DFT-PBEsol run on ordered K₀.₅Li₀.₅Te [#194] finished: volume per atom = 33.8 Å^3/atom
DFT-PBEsol run on InGa₅As₆ [#156] finished: volume per atom = 23.6 Å^3/atom
rigid-ion Morse (force field) run on ordered Mg₀.₅Zn₀.₅O [#12], under uniaxial strain of -1% in the [001] direction finished: volume per atom = 9.2 Å^3/atom
PBE0 run on LiRuN [#186] finished: calculated band gap E_g = 1.30 eV
Buckingham (force field) run on TiO2 [P3221], +1.6% biaxial strain in the (0001) plane (remark: without LO-TO splitting) finished: maximum zone-center phonon frequency (no LO-TO splitting) = 912 cm-1; vs lab value: unstrained TiO2 (rutile, P42/mnm): highest zone-centre phonon = 826 cm⁻¹ (B2g, highest Raman-active mode)
PET-OMAD-S+D3(BJ) (machine-learned potential) run on ZrSnS₃Se [#156], pressure: 4.5 GPa finished: volume per atom = 19.8 Å^3/atom
DFT-r2SCAN run on ErBaPI2 [P-6m2], at 6 GPa finished: net spin moment = 0.58 μ_B/atom
LDA (VWN) run on Hf₂SnO₆ [#71] finished: calculated band gap E_g = 1.70 eV